Simulation summary

| compound | symmetry | theory | result |
|---|---|---|---|
| Sr2MnPd3As4 | P-4m2 | r2SCAN meta-GGA | ρ × λ (worst axis) 161 ×10⁻¹⁶ Ω m² |
| (UO2)2(C2O4)(OH)2·2H2O | No. 2 | r²SCAN+rVV10 | 11 component of the elastic stiffness tensor in Voigt notation 54.5 GPa; 12 component of the elastic stiffness tensor in Voigt notation 16.2 GPa; 13 component of the elastic stiffness tensor in Voigt notation 36.0 GPa; 22 component of the elastic stiffness tensor in Voigt notation 47.8 GPa; 23 component of the elastic stiffness tensor in Voigt notation 24.6 GPa; 33 component of the elastic stiffness tensor in Voigt notation 83.4 GPa |
| PbLu2Se4 | Pnma | r²SCAN+rVV10 | shortest Lu–Se bond length 2.76 Å; shortest Pb–Se bond length 3.05 Å |
| KCuMnS2 | No. 67 | r2SCAN meta-GGA | volume per atom 21.7 A^3/atom |
| LaTa4O12 | No. 229 | r2SCAN meta-GGA | T_Curie 36 K; magnetic transition temperature (MFA) 64 K; TCW 64 K; energy span of the magnon dispersion 617 meV |
| Tl3Np2ZrS6 | No. 12 | r²SCAN+rVV10 | net magnetic moment μ 0.75 μB per atom |
| RbKFe2Cl8 | C2/m | r²SCAN+U+rVV10 | occupation n_3p per Cl atom 5.6; centroid of the occupied Cl 3p PDOS (E_VBM = 0) -1.29 eV |
| Ca7In3O2 | No. 65 | r2SCAN meta-GGA | theoretical density 3.86 g/cm³ |
| Ca2AgAu4Zn3 | No. 115 | r2SCAN meta-GGA | volume per atom 20.3 A^3/atom |
| In7Sn | No. 225 | r2SCAN meta-GGA | ε2 at 0.5 eV excluding the intraband (Drude) term 170; ε2 at 0.75 eV excluding the intraband (Drude) term 50; ε2 at 1 eV excluding the intraband (Drude) term 29; ε2 at 1.25 eV excluding the intraband (Drude) term 29; ε2 at 1.5 eV excluding the intraband (Drude) term 34; ε2 at 2 eV excluding the intraband (Drude) term 16 |
| K2TlFeF6 | No. 14 | r²SCAN+U | average net Bader charge per K atom 0.90 e; average net Bader charge per Tl atom 0.88 e; average net Bader charge per Fe atom 2.13 e; average net Bader charge per F atom -0.80 e |
| C18H18N2 | No. 2 | r²SCAN+rVV10 | occupation n_2p per C atom 2.9; centroid of the occupied C 2p PDOS (E_VBM = 0) -4.80 eV; occupation n_1s per H atom 0.7; centroid of the occupied H 1s PDOS (E_VBM = 0) -5.69 eV; occupation n_2p per N atom 3.6; centroid of the occupied N 2p PDOS (E_VBM = 0) -4.42 eV |
| CoVSe2 | No. 115 | HSE06 hybrid DFT | computed band gap in one spin channel 2.24 eV |
| Sc3IrZn8 | No. 160 | r2SCAN meta-GGA | mean ε2 over 800–2500 nm (interband only, no Drude term) 41 |
| Pd3Cd | No. 139 | r2SCAN meta-GGA | volume per atom 15.9 A^3/atom |
| SrFeBP2O8(OH)2 | C2/c | HSE06 hybrid DFT | computed VBM–CBM gap 3.92 eV |